Computed values

When GaCoF$_{6}$ (R$\bar{3}$) is calculated with rMS-RPBEl (remark: doubtful: it includes the strain energy of another functional's geometry), the ΔH$_{f}$ is -1.97 eV atom⁻¹.